{"formula": "InGaZnO4 (amorphous, low density, 5.53 g/cm³)", "case": "O atom (neighbours Ga at 1.85 Å (which has 4 O), Ga at 1.87 Å (4 O), In at 2.21 Å (5 O); 2.94 Å from the defect) at an O vacancy (charge 0; the missing O was bonded to 2 In and 1 Ga; nearest metals Ga at 1.8 Å, In at 1.8 Å, In at 2.7 Å, Ga at 2.9 Å and Zn at 3.3 Å), spectral broadening 1 eV, measured ZnO peak used as the energy calibration standard", "xc": "LAK with a full core hole on r2SCAN geometries", "remark": "not checked against measurements; a learned potential made the glass", "absolute height of the 1st of 4 peaks in the oxygen K-edge absorption spectrum [Mb]": 1.18, "X-ray absorption cross-section σ at the 2nd of 4 O K-edge peaks [Mb]": 0.68, "O K-edge XANES intensity at the top of peak 3 of 4 (as a cross section) [Mb]": 0.52, "cross section at the 4th of 4 maxima in the O K-edge XANES [Mb]": 0.45}